Simulation summary

Calculations on gaseous PtF4 with PBE0-D3(BJ) (remark: spin-orbit coupling is treated only roughly) yield a shortest Pt–F bond distance between the central atom and a ligand of 1.811 Å, a longest platinum-fluorine distance from centre to ligand of 1.865 Å, an IAO charge on the central Pt of 1.81 e and an atoms-in-molecules (AIM) charge of the central Pt atom of 1.94 e. Calculations on the entrance-channel complex of the gas-phase WOCl4 + SiCl3 → WOCl3 + SiCl4 abstraction (S = 1/2) with PW6B95-D3(BJ)//ωB97X-D3(BJ) (remark: not checked against measurements; strong spin-orbit coupling is left out) yield a ΔH(298 K) relative to separated reactants of -33.6 kJ mol⁻¹. With PBE0-D3(BJ)//ωB97X-D3(BJ), we obtain for the gas-phase ion-pair formation e⁻ + GeFBr2 → GeBr2⁺ + F⁻ + e⁻ (remark: not checked against measurements) a thermodynamic threshold energy at 0 K of 9.55 eV. With HSE06 + one-dimensional multiphonon theory, we obtain for a copper substitutional on gallium (Cu_Ga) in wurtzite GaN (P63mc, No. 186) (spin-polarized, total moment 1 μB at charge state -1 and 0 μB at charge state -2) (remark: other routes probably dominate; such values missed their lab check badly, and real capture can be far faster) an electron capture cross-section σn at 300 K via direct multiphonon emission, defect charge q = -1 before capture of 3.1e-19 cm², an electron capture cross-section σn at 150 K via direct multiphonon emission, defect charge q = -1 before capture of 1.3e-19 cm², an electron capture cross-section σn at 450 K via direct multiphonon emission, defect charge q = -1 before capture of 4.3e-19 cm², an electron trapping coefficient at 300 K via direct multiphonon emission, trap charge state -1 prior to capture of 8.2e-12 cm³/s and an Eσ for electron capture near 300 K, initial charge state q = -1 of 0.02 eV. Calculations on a germanium substitutional on arsenic (Ge_As) in ZB GaAs (charge state -1) with PBEsol yield a separation between the germanium atom and each of its 4 nearest gallium atoms of 2.41 Å and a spring constant along the Ge–Ga axis for each of the 4 nearest Ga atoms of 7.4 eV/Å². With ωB97M-V//ωB97X-D3(BJ), we obtain for O-atom loss on electron ionization of gaseous MnOCl (products: MnCl⁺ + O + 2 e⁻) (remark: not checked against measurements; spin-contaminated) a thermodynamic threshold energy at 0 K of 11.80 eV. With r²SCAN, we obtain for wurtzite Al0.75Sc0.25N with Ge on 12.5% of the cation sites and compensating vacancies on 4.17% of the cation sites (stress-free, one quasi-random Al28Sc12Ge6N48 cell) (remark: not checked against measurements) a lattice parameter a of 3.240 Å and a cell parameter c of 5.013 Å. Calculations on the gas-phase reaction CH3NCO → CH3N + CO with a collision-limit estimate on PBE0-D3(BJ) with Lindemann falloff (remark: not checked against measurements; the products need a change of spin) yield a log10 of the upper limit to the rate constant in s⁻¹ at 300 °C in 100 Pa of N2 of -14.3. With transition-state theory on r2SCAN+rVV10, we obtain for tricarbonyl(trimethylenemethane)ruthenium adsorbed on a full inhibitor layer of (3-aminopropyl)triethoxysilane (bound by APTES + H* → SiC7H18NO2* + C2H6O; 1.4 per nm²) on amorphous SiO2 with 4.1×10¹⁴ OH/cm² (surface cell area 1.45 nm²) (remark: not checked against measurements; one patch of a glass that a learned potential made; the slab has a lower form; with estimated vibrations) an Arrhenius activation energy Ea,des for desorption of the intact molecule, T = 250 °C of 0.52 eV, a log10 of the desorption prefactor of the molecularly adsorbed species in s⁻¹ at 250 °C of 17.6, a log10 of the molecular desorption rate constant in s⁻¹ at 150 °C of 11.3 and a log10 of the molecular desorption rate constant in s⁻¹ at 250 °C of 12.5. Calculations on a Zn atom (bonded to 4 O at 1.92 to 2.07 Å) in amorphous In-Ga-Zn-O (In:Ga:Zn = 4:2:3) (melt-quench model no. 5, without defects) with LAK on r2SCAN geometries (remark: such values missed their lab check; a learned potential made the glass) yield a nuclear quadrupole coupling constant C_Q of ⁶⁷Zn of -24.7 MHz. With ωB97M-V//ωB97X-D3(BJ), we obtain for gaseous Rh(chd) (name: (1,3-cyclohexadiene)rhodium) (remark: not checked against measurements) an ionisation energy (vertical) of 5.93 eV, an ionization energy (adiabatic) of 5.81 eV, a vertical electron affinity of 0.22 eV, an EA_ad of 0.29 eV and a vertical photodetachment energy of the anion of 0.30 eV. Calculations on a gallium substitutional on cobalt (Ga_Co) in CaF2-type CoSi2 with PBEsol (remark: not checked against measurements) yield a principal value of the isotropic elastic dipole tensor, P (positive = expansive) of 11.7 eV. Calculations on gaseous PdMe⁺ (cation of: methylpalladium) with ωB97M-V//ωB97X-D3(BJ) yield a multiplicity of the most stable spin state of 1. Calculations on Cl loss from SiCl3OC(CH3)(CHC(CH3)(O))* to give SiCl2OC(CH3)(CHC(CH3)(O))* + Cl* on RhSi(011) (MnP-type, Si-terminated, axis convention b < a < c) with r2SCAN+rVV10//rev-vdW-DF2 (remark: not checked against measurements; a lower, chelated state may have been missed) yield an energy change of the surface reaction, each species adsorbed on its own of -1.37 eV. Calculations on the bcc Mo(110) / 7.2 F atoms per nm² / hcp Ru(0001) junction (stack order bottom → top, 14:15 coincidence-lattice match, strained by at most 1.4%, twist angle 11° between consecutive crystals' close-packed rows) with r²SCAN (remark: this method missed its lab check; an idealized interface; the parted faces rebuild) yield a work of separation W_sep at the weakest plane of 2.53 J m-2. Calculations on gaseous RuH4 (name: ruthenium tetrahydride) with binary-encounter-Bethe (BEB) theory on Hartree-Fock orbitals with an ωB97M-V threshold (remark: not checked against measurements; Hartree-Fock's electronic state may differ from DFT's) yield a kiz (Maxwellian, Te = 2 eV) of 4.3e-16 m³/s, a kiz (Maxwellian, Te = 3 eV) of 2.9e-15 m³/s, a kiz (Maxwellian, Te = 5 eV) of 1.6e-14 m³/s and a kiz (Maxwellian, Te = 10 eV) of 7.1e-14 m³/s. With ωB97M-V/SMD//B3LYP-D4 with no outer waters, we obtain for aqueous [Ca(C2H4NO2)(H2O)5]⁺ (pentagonal bipyramidal, singlet, ligand bound by 2 carboxyl O; ligand, in any protonation state: glycinate) a net atomic charge of calcium from intrinsic atomic orbitals of 1.76 e, an intrinsic atomic orbital charge on the glycinate ligand of -0.92 e, a mean IAO partial charge on the H₂O ligands of 0.03 e and a most positive H atomic charge (IAO) of 0.431 e. With harmonic transition-state theory on rev-vdW-DF2, we obtain for the reaction H2* → 2 H* on Ir(111) precovered with 1.9 CH2CHCH2 per nm² (1.03 nm² cell) (remark: this method missed its lab check on clean surfaces' barriers; the saddle is mainly another motion than the bond's breaking) a 200 °C forward rate constant, log10(k/s⁻¹) of 10.4, a 300 °C forward rate constant, log10(k/s⁻¹) of 10.7, a 400 °C forward rate constant, log10(k/s⁻¹) of 10.8, a log10 of the site-normalized backward rate constant in s⁻¹ at unit coverages, 300 °C of 5.6 and a log10(reaction probability per collision from the gas) at 300 °C, site blocking by the layer ignored of -1.7. With HSE06, we obtain for a substitutional nitrogen impurity (N_O) in amorphous In-Ga-Zn-O of composition In:Ga:Zn = 3:2:1 (mean over 4 sites with 2 In + 1 Ga + 1 Zn around the defect's anion, Fermi level at the conduction band minimum, against ½N2 and ½O2) (remark: a learned potential made the glass; not checked against measurements, and a related check on crystals missed) a formation energy of the defect in the -1 charge state of 3.65 eV. With PBE0-D3(BJ)//ωB97X-D3(BJ), we obtain for the gas-phase dissociative electron attachment e⁻ + SiBr(OMe)3 → Si(OMe)3⁻ + Br (remark: not checked against measurements) a thermodynamic threshold energy at 0 K of 3.04 eV. With r2SCAN+rVV10, we obtain for the reaction SiH2Cl* + H* → SiH2* + HCl(g) (elimination from an adsorbed fragment; the group's Cl leaves with the other site's H, and its Si atom bonds to that site) at two neighbouring rebonded atoms at a step's foot (Si-SiH2Cl and Si-H) on otherwise H-terminated Si(001)-(2×1) with rebonded SB steps (4.73 nm² supercell) a R(Cl-H) in the transition-state geometry, new bond of 1.73 Å, a d(Si–Si) at the TS (bond formed) of 2.70 Å, a d(Si–Cl) at the TS (bond cleaved) of 3.00 Å, a d(Si–H) at the TS (bond cleaved) of 1.84 Å and a minimum possible magnitude of the imaginary frequency at the saddle point of 820 1/cm. With ωB97M-V//ωB97X-D3(BJ), we obtain for cleavage of the FeCl–CO bond in gas-phase FeCl(CO) (remark: not checked against measurements; a ground state's spin is unsure) a bond strength (BDE, 0 K) of 1.55 eV. With a collision-limit estimate on PBE0-D3(BJ), we obtain for the gas-phase reaction ZrF4(NHMe2) → ZrF4 + HNMe2 (remark: not checked against measurements) an upper bound on log10(k∞/s⁻¹) at 200 °C of 6.6, an upper bound on log10(k∞/s⁻¹) at 300 °C of 8.6 and an upper bound on log10(k∞/s⁻¹) at 400 °C of 10.0. Calculations on a nickel substitutional on silicon (Ni_Si) in zinc-blende Si0.5Ge0.5 (ordered compound, not a random alloy, M_tot(q = 0) = 2 μB, M_tot(q = -1) = 1 μB) with r²SCAN (remark: the same atoms are lower as another defect; the spin is unsure) yield a generalized coordinate change ΔQ, charge states 0/-1 of 2.72 amu^½ Å and a maximum displacement of any atom between the q = 0 and q = -1 geometries of 0.17 Å.